Computed values

crystal  symmetry  system  theory  remark  result
the transition state in the aqueous cleavage of the Ge-Ge bond of Ge(GeH3)2F-GeH3 (a cluster model of germanium) by HF  -  3 further explicit waters, etchant at 1 mol/L, direct path with no adduct; at this point: Ge-F forms, Ge-Ge breaks and 4 H transfers  B3LYP-D4/C-PCM  -  Ge-Ge distance (bond to the leaving group) 3.493 Å; magnitude of the imaginary frequency 266 cm-1; Ge-F distance (forming bond) 1.850 Å; angle between the forming bond and the bond to the leaving group 172 degrees
hydroxylated α-Al2O3(0001), with 15.3 bridging OH per nm²  -  band of the bend of OH bonded to two Al and Mo (2 modes per cell) at the reacting site after the step O-H* + O-MoF5* → (O)2MoF4* + HF (earlier: MoF6 binds at O-H and loses F as HF), 1.4 nm² cell  DFT-PBEsol  not checked against measurements; the product may have lower forms; less sure, as it couples to atoms that were held  infrared intensity (per cell, field normal to the surface) 17 km/mol
S substituting for Al at the Σ9 (221)[1-10] symmetric tilt grain boundary in CsCl-type NiAl  -  4.06 solute atoms per nm²  PBEsol + Landauer transport  the same calculation in r2SCAN missed its lab check on pure metals' clean boundaries; a lower structure may exist; the solute changed the boundary's structure; may not be converged  specific resistance added to the clean boundary's 0.14 fΩ m²; specific resistance 1.20 fΩ m²; mean electron reflection probability 56.1 %; Landauer conductance per area 0.4666 ×10¹⁵ S/m²
gaseous bis(1-dimethylamino-2-methyl-2-propoxo)tin (Sn(dmamp)2)  -  Sn atom (bonded to 2 O and 2 N), gas phase, single molecule  RPBE ΔSCF on r2SCAN+rVV10 geometries  -  core-level Sn 3d5/2 binding-energy shift (relative to Sn bonded to 4 C in gaseous SnMe4) -0.62 eV
tetragonal P42/nmc Hf$_{0.5}$Zr$_{0.5}$O$_2$ with Ba substituting 6.25% of the cation sites and charge-compensating vacancies on 3.12% of the O sites  -  in-plane lattice fixed to the polar phase's (111) plane at +2% biaxial strain, most stable orientation of this phase, one Hf$_{15}$Zr$_{15}$Ba$_2$O$_{62}$ special quasirandom structure  HSE06 on r2SCAN+rVV10 geometries  not checked against measurements; the tetragonal cell is distorted, and is tetragonal only on average  calculated band gap (counting any defect levels) 5.3 eV
Mo  Im$\bar{3}$m  substitutional palladium atom  PBEsol + defect scattering theory  -  residual resistivity in the dilute limit 6.69 μΩ cm per at.%
ZnO (wurtzite), Cd content 8.33% of cation sites  -  fully relaxed, single Zn$_{44}$Cd$_4$O$_{48}$ SQS, single domain  DFT-PBEsol  not checked against measurements; the gap is narrow, which makes responses unsure  elastic constant C11 194 GPa; elastic constant C12 121 GPa; elastic constant C13 108 GPa; elastic constant C33 204 GPa; elastic constant C44 34 GPa
(CH3)3CNH2 adsorbed on Cu(111)  -  -  detailed balance with unit sticking on rev-vdW-DF2  this method missed its lab check on binding energies  log10 of the desorption rate constant in s⁻¹ (200 °C) 8.1; log10 of the desorption rate constant in s⁻¹ (300 °C) 9.6; log10 of the desorption rate constant in s⁻¹ (400 °C) 10.6